| crystal | method | remark | log10 k_fwd (s⁻¹) at 200 °C | log10 k_fwd (s⁻¹) at 300 °C | log10 k_fwd (s⁻¹) at 400 °C |
|---|---|---|---|---|---|
| reaction of adsorbed Hf(NH)F3 to give adsorbed Hf(HF)NF2 on a slab of HfN(100) terminated by Hf/N | harmonic transition-state theory on optB88-vdW//rev-vdW-DF2 | the same calculation in rev-vdW-DF2 missed its lab check on barriers; probably too high; no saddle, and the path may rise further | -18.7 | -13.0 | -9.0 |